With DFT (PBE), we obtain for a (0 0 1) slab of ordered Sc0.8In0.2N (I4/m, #87) (9.1-Å-thick slab) a surface energy of 1.05 J/m2. With DFT (r2SCAN), we obtain for the (110) surface of chalcopyrite Ga2PAs (I-42d) (17.7 Å film) (remark: doubtful: it includes the strain energy of another functional's geometry) a surface energy of 0.83 J/m2.